DFT results

Crystal, Space group, Functional, Mean atomic volume [Å3/atom]
Ta5Cr5N12, P321, DFT-PBEsol, 9.8